compound & space group & system & method & remark & result \\
\hline
As$_{3}$Cd$_{2}$I & C2/c & biaxial ε$_{∥}$ = +1.5%, (001) plane & DFT (PBE) & - & mean electron mass 0.26 electron masses \\
niobium zirconium selenide (NbZr$_{3}$Se$_{8}$) & Pmm2 & - & r2SCAN+D3(BJ) & doubtful: the average over energy may be far from the value at the Fermi level itself, and can even change the other way & density of states within about 0.4 eV of the Fermi level 0.391 states/eV per atom \\